First-principles data

hydroxylated α-cristobalite SiO<sub>2</sub>(101) (single silanols, 4.9 OH/nm²), loss peak (mostly the O-H stretch of hydrogen-bonded OH bonded to Si) in the infrared difference spectrum (after less before, reacting groups only, field normal to the surface, 20 cm-1 line width) of the step O-MoOCl3* + H → O-MoOCl2* + HCl (earlier: MoOCl4 binds at O-H and loses Cl as HCl), 1.6 nm² supercell
functional: r2SCAN+rVV10
remark: such values missed their lab check in r2SCAN+rVV10; the product may have lower forms
harmonic frequency: 3671 cm⁻¹